DFT results

At the DFT (r2SCAN) level, Ba2Pt3AuGa4 in P-4m2 shows an elastic constant (C11) of 120 GPa, an elastic constant (C12) of 65.2 GPa, an elastic constant (C13) of 78.3 GPa, an elastic constant (C33) of 110 GPa, an elastic constant (C44) of 27.6 GPa and an elastic constant (C66) of 4.8 GPa.